DFT results

r²SCAN ΔSCF on r²SCAN+rVV10 geometries gives an F atom (bonded to Si of the surface) of reacted F2 (split into CH3F (with CH3 from the slab, with no bond to the surface) and F (on Si)) on α-cristobalite SiO2(101) with 4.9 Si-CH3 per nm² (coverage 0.61 per nm²) (remark: not checked against measurements; other products may be lower) a F 1s XPS chemical shift referenced to the F-bonded F atom of gas-phase F2 of -5.06 eV, an initial-state component of the F 1s binding-energy shift with respect to F bonded to one other F in the free F2 molecule of -3.39 eV and a final-state contribution ΔE_final to the F 1s BE shift from F bonded to a neighboring F in gaseous F2 of -1.67 eV.